Calculated properties

According to rev-vdW-DF2, the band of the O-H stretch of OH bonded to Si (one mode per cell) at the reacting site before the step O-Ru(C5H5)* + HCOOH → O-Ru(O2CH)* + CpH (earlier: RuCp2 binds at O-H and loses Cp as CpH) on (101) surface of α-cristobalite SiO2 with 4.9 Q³ silanols/nm² (1.6 nm² cell) has a mean bond length ⟨r⟩ of the stretching bonds of 0.976 Å.